Computed values

formula & symmetry & system & theory & result \\
\hline
monoclinic HfO2 & P21/c & Cd on Hf's site, charge -2 & DFT (r2SCAN) & Bader charge on a single O atom at 2.2 Å from the defect centre, the lower of 2 distinct values there -1.32 e; 2-atom average QTAIM charge for the higher-valued of 2 kinds of O site 2.2 Å from the defect centre -1.26 e; Bader charge of one O atom 2.3 Å from the defect center -1.27 e; mean Bader charge on 3 O atoms at 2.4 Å from the defect centre -1.33 e; Bader charge of one Hf atom 3.3 Å from the defect center 2.63 e; mean Bader charge on 4 Hf atoms at 3.4 Å from the defect centre 2.65 e \\
quartz (silicon dioxide) & P3$_2$21, trigonal & boron in an interstitial position (B$_{i}$), charge state -1 & DFT (r2SCAN) & mean Bader charge on 3 O atoms at 3.1 Å from the defect centre -1.62 e; Bader charge of one O atom 3.4 Å from the defect center -1.62 e; Bader charge of one Si atom 3.5 Å from the defect center 3.23 e; mean Bader charge on 2 O atoms at 3.6 Å from the defect centre -1.62 e; Bader charge of one O atom 4.1 Å from the defect center -1.60 e; Bader charge of one Si atom 5.5 Å from the defect center 3.23 e \\